Calculated properties

Ca<sub>2</sub>NiH<sub>4</sub> in Cmmm; PBE; theoretical electronic band gap: 0.00 eV
RuSnPb$_2$O$_6$ in P4/mmm, under an applied pressure of 9 GPa; PBEsol; cell volume per atom: 12.3 Å^3/atom
Bi2Sb4Se6Te3, sheet, -2.4% biaxial strain in its plane; GLLB-SC; effective mass of electrons: 0.13 m0
hexagonal close-packed Mg, at 8 GPa; MEAM (force field); frequency of the lowest Γ-point optical mode (negative values denote imaginary frequencies): 158.3 cm-1
Ta<sub>5</sub>CrC<sub>6</sub> in C2/m; PBEsol; calculated density: 13.36 g/cm^3; mean nearest-neighbour distance: 2.176 Å; unit-cell parameter a: 5.393 Å; b: 9.347 Å; c-axis length: 5.381 Å; cell angle beta (conventional cell): 109.5 °
YAl<sub>2</sub>N<sub>3</sub> in Cmc2<sub>1</sub>, +2% strain along the [010] axis, no transverse cell relaxation; PBEsol; effective mass of electrons: 0.59 m0
B2 AuCd in Pm-3m; PBEsol; near-Fermi-level density of states (DOS, window half-width ≈ 0.2 eV): 0.247 states/eV per atom; average band velocity magnitude at E<sub>F</sub>: 14.85 10⁵ m/s; stiffness matrix element C11: 116.3 GPa; stiffness matrix element C12: 118.1 GPa; stiffness matrix element C44: 51.98 GPa [measured: C11 90.3 GPa (bcc, ordered, single crystal), C12 82.9 GPa (bcc, single crystal, ordered), C44 43.9 GPa (bcc, ordered, single crystal)]
ScInN2 in P4/mmm; HSE06; theoretical smallest direct gap: 2.088 eV
CoIr<sub>2</sub>NiAl<sub>4</sub> in I4mm; PBEsol; E<sub>form</sub>: -0.78 eV/atom
GaAl<sub>2</sub> in P-3m1, -2.4% biaxial strain parallel to (0001); r2SCAN (remark: doubtful: the k-mesh, or the interpolation on it, may be too coarse); cell volume per atom: 15.8 Å^3/atom
Cd4SeS3 in P-43m; SCAN; effective mass of electrons: 0.13 m0
Ca<sub>2</sub>CoAg in P4/mmm, -1% biaxial strain parallel to (001); MACE-MPA-0 (machine-learned potential); cell volume per atom: 22.7 Å^3/atom